DFT results

Task: estimate the GGA-PBE result for Ga2TeS (R-3m).
Answer: DOS near E_F (about ±0.2 eV) 0.451 states/eV per atom and mean Fermi speed 7.999 10⁵ m/s

Q: What does revPBE give for ordered AuGa0.5Al1.5 (#47) (3 GPa)?
A: The DOS near E_F (about ±0.2 eV) is 0.394 states/eV per atom.